DFT results

According to r2SCAN, germanium at the magnesium position in MgO (q = 0) (remark: such values missed their lab check, which had only other elements; the frozen core may make Mg's shifts 10 to 20% too large) has an initial-state Mg 2p binding-energy shift from the perfect crystal (mean over 9 atoms 3.0 Å from the defect's centre) of 0.10 eV, an initial-state Mg 2p binding-energy shift from the perfect crystal (mean over 3 atoms 4.2 Å from the defect's centre) of -0.14 eV and an initial-state Mg 2p binding-energy shift from the perfect crystal (mean over 3 atoms 4.3 Å from the defect's centre) of -0.15 eV.